Rb4Au2O in C2/m, neutral Rb vacancy (16-fold site), 35-atom cell
functional: PBEsol
M_tot per cell: 0.996 μ_B
highest spin magnetic moment among all atomic sites: 0.120 μ_B

In1 K2 Na1 P2 in C2/c, neutral vacancy on the potassium sublattice, 24-atom cell
functional: LDA
remark: doubtful: the moment doesn't fit the electron count, so bands are partly filled on this k-mesh
M_tot per cell: 0.630 μ_B
highest spin magnetic moment among all atomic sites: 0.059 μ_B

Al2 Ga1 N3 in I-4m2, neutral vacancy on the nitrogen sublattice (next to 4 Al), 54-atom cell
functional: r²SCAN+D3(BJ)
M_tot per cell: 1 μ_B
highest spin magnetic moment among all atomic sites: 0.037 μ_B

ilmenite-type magnesium metagermanate, ruthenium incorporated on the germanium sublattice, 25% Ru
functional: LDA
M_tot per cell: 2 μ_B
highest spin magnetic moment among all atomic sites: 1.077 μ_B